Simulation summary

1. BaMg2FeH8 (space group P-3m1), (10-10)-oriented surface, film thickness 11.7 Å: HISS CBM depth below vacuum 1.41 eV
2. ZrSnS3Se (space group Imm2), point defect V_Sn (q = 0), 24 atoms per supercell: r²SCAN0 theoretical maximum gap around the Fermi energy 1.562 eV, theoretical electronic gap between occupied and empty levels 1.562 eV